[HSE06+D3] Al2 Mg2 Se1 Te4 (P-3m1, #164), +0.5% uniaxial strain along [1-100]: calculated energy gap = 1.53 eV
[LAK] YScAu (I4mm): atomic volume = 25.3 Å³ per atom
[PBEsol] KGaH2 (Cmcm): atomic volume = 17.5 Å³ per atom
[PBEsol] Sc2Se (P63mc) (remark: without LO-TO splitting): highest Γ-point phonon frequency = 248 1/cm